{"formula": "bare TiN(100)", "case": "reaction Ru(cymene)(chd) → Ru(cymene)* + chd* (Ru(cymene)(chd) = (1,3-cyclohexadiene)(p-cymene)ruthenium) at a full inhibitor layer of bis(dimethylamino)dimethylsilane (bound by SiMe2(NMe2)2 → SiC4H12N* + C2H6N*; 1.1 per nm²), 1.78 nm² cell", "xc": "r2SCAN+rVV10", "remark": "an unconfirmed saddle; other bonds change too", "TS Ru–C distance (reacting, shortest of 4) [Å]": 2.16, "reacting Ru-C distance at the transition state, longest of 4 [Å]": 2.63, "length of the reacting Ru–Ti bond in the transition-state structure [Å]": 2.57, "length of the reacting C–Ti bond in the transition-state structure [Å]": 3.16}
{"formula": "bare Cu(111)", "case": "reaction Ru(chd)(CO)3 → Ru(chd)(CO)2* + CO* (Ru(chd)(CO)3 = tricarbonyl(1,3-cyclohexadiene)ruthenium) at a full inhibitor layer of pyridine (bound by pyridine → C5H4N* + ½ H2; 4.7 per nm²), less one molecule per cell,, 1.48 nm² cell", "xc": "r2SCAN+rVV10", "remark": "an unconfirmed saddle; the inhibitors move aside, over an unknown barrier", "length of the reacting Ru–C bond in the transition-state structure [Å]": 3.01, "length of the reacting Ru–Cu bond in the transition-state structure [Å]": 2.75, "length of the reacting C–Cu bond in the transition-state structure [Å]": 1.85}